First-principles data

Task: estimate the rSCAN result for a VSn(001) slab [No. 139] (22.3 Å film) (remark: doubtful: it includes the strain energy of another functional's geometry).
Answer: surface energy 0.63 J/m2

Task: estimate the DFT (r2SCAN) result for the (100) surface of CaAg2Ga [Pnma] (7.7 Å film).
Answer: mean distance to the nearest neighbour 2.736 Å, distance between the film's outermost nuclei 6.973 Å and shortest distance between two atoms 2.628 Å

Task: estimate the DFT (PBEsol) result for a neutral H vacancy in TbC3O6H3 [R3m] (26-atom cell, from the pure elements).
Answer: formation energy 2.08 eV

Q: What does hybrid DFT (HSE06) give for a (001) film of ScZrBi (about 8 Å thick (on the ordered crystal's own axes), with Li for the outermost Sc)?
A: The density of states within about 0.2 eV of the Fermi level is 0.686 states/eV per atom.

Q: What does DFT (r2SCAN) give for potassium-site strontium (8-fold site) in K3ZnF6 [No. 87] (1 in 9)?
A: The density of states within about 0.4 eV of the Fermi level is 0.510 states/eV per atom.

Task: estimate the optB88-vdW result for a neutral V-on-Zn antisite (next to 2 Cu, 2 V and 8 Zn) in VCuZn6 [P4/mmm] (32-atom cell).
Answer: density of states within about 0.4 eV of the Fermi level 0.466 states/eV per atom

Q: What does r2SCAN+rVV10 give for a ScCr2Ga4(101) slab [No. 139] (11.8 Å film) (remark: doubtful: the cells may be in different spin or electronic states, so their differences needn't come from the stated change)?
A: The largest spin moment on one atom is 3.530 μB.

Task: estimate the DFT (r2SCAN) result for N substituting for S in K2Li2SSe [P4mm] (1 in 4).
Answer: net spin moment of the cell 1 μB and largest spin moment on one atom 0.718 μB